Compound, Symmetry, System, Functional, Remark, Formation energy E_f [eV]
AgGaGeSe4, I-4, "neutral Ag vacancy, 56-atom cell, from the pure elements", PBEsol+D3(BJ), doubtful: it includes the strain energy of another functional's geometry, 1.25
AlGa3La, I4mm, "neutral native Al interstitial (Al_i), pure-element reservoirs, 25-atom supercell", DFT-r2SCAN, -, 3.17
Cu2Ga3Zr2, P2_1/m, "neutral native Ga interstitial (Ga_i), pure-element reservoirs, 28-atom supercell", DFT-PBEsol, -, 1.03
AsC2Ti3, P6_3/mmc, "neutral C-site vacancy (VC), pure-element reservoirs, 48-atom supercell", PET-MAD-S 1.6 (machine-learned potential), -, 2.72
Cd4Se5Sn, C2/m, "neutral Cd-site vacancy (VCd) (site 1 of 2), pure-element reservoirs, 30-atom supercell", DFT-PBEsol, -, 1.22
IrO5W, Amm2, "neutral O-site vacancy (VO) (next to 1 Ir and 1 W), pure-element reservoirs, 28-atom supercell", vdW-DF-cx, doubtful: it includes the strain energy of another functional's geometry, 3.96
CrO4Sn, I-4m2, "neutral Sn-site vacancy (VSn), pure-element reservoirs, 30-atom supercell", DFT-r2SCAN, -, 6.10
As3GaLa2Pd4, P-4m2, "neutral As antisite on the Pd site (AsPd) (site 2 of 3), pure-element reservoirs, 30-atom supercell", PET-MAD-S 1.6 (machine-learned potential), -, 1.71
Pb7Se8Sn, P-1, "neutral Se-site vacancy (VSe) (site 2 of 4), pure-element reservoirs, 32-atom supercell", DFT-PBEsol, doubtful, 2.02
MgLaSn, P4/nmm, "neutral C interstitial, 24-atom cell, from the pure elements", optB88-vdW, doubtful: it includes the strain energy of another functional's geometry, 0.94
Cd7Se6Te, R3m, "neutral Cd interstitial, 42-atom cell, from the pure elements", DFT-r2SCAN, -, 1.97
Ge2O8TaY, I-4, "neutral Ge-site vacancy (VGe) (site 2 of 2), pure-element reservoirs, 24-atom supercell", WC, doubtful: it includes the strain energy of another functional's geometry, 10.86
Fe2NiGa, P4/mmm, "neutral Ga vacancy, 32-atom cell, from the pure elements", MACE-MPA-0 (machine-learned potential), -, 2.43
GeNiTi, P4/nmm, "neutral Ni-site vacancy (VNi), pure-element reservoirs, 24-atom supercell", DFT-PBEsol, -, 1.57
AgCl6Na2Sb, R3, "neutral interstitial O atom (O_i), pure-element reservoirs, 40-atom supercell", SevenNet-l3i5 (machine-learned potential), -, 0.75
LaRu2Si2Sr, P4mm, "neutral Ru-site vacancy (VRu), pure-element reservoirs, 24-atom supercell", rSCAN, doubtful: it includes the strain energy of another functional's geometry, 2.32
AuGa4Pd3Sr2, P-4m2, "neutral Ga-site vacancy (VGa) (site 3 of 3), pure-element reservoirs, 30-atom supercell", PET-MAD-S 1.6 (machine-learned potential), -, 1.29
O9Sr3Ta2Ti, P-3m1, "neutral Sr-site vacancy (VSr) (site 1 of 2), pure-element reservoirs, 45-atom supercell", MS-PBEl, doubtful: it includes the strain energy of another functional's geometry, 1.21
Cu2MgS4Sb, I-42m, "neutral Cu-site vacancy (VCu), pure-element reservoirs, 32-atom supercell", DFT-PBEsol, -, 0.60
AsOF, P21, "neutral H interstitial, 36-atom cell, from the pure elements", r2SCAN+D3(BJ), doubtful: it includes the strain energy of another functional's geometry, 1.05
AsS3Sc4, I4/mmm, "neutral Sc-site vacancy (VSc) (next to 1 As and 5 S), pure-element reservoirs, 32-atom supercell", optB88-vdW, doubtful: it includes the strain energy of another functional's geometry, 1.63
Hf2NbS8Zr, Pm, "neutral native S interstitial (S_i), pure-element reservoirs, 24-atom supercell", r2SCAN+D3(BJ), -, 1.06
BCaPt3, Pm, "neutral B antisite on the Pt site (BPt) (12-fold site), pure-element reservoirs, 30-atom supercell", DFT-PBEsol, -, 2.33
Ge3La2MgNi4, P-4m2, "neutral La-site vacancy (VLa), pure-element reservoirs, 30-atom supercell", DFT-HSE06, doubtful: it includes the strain energy of another functional's geometry, 4.46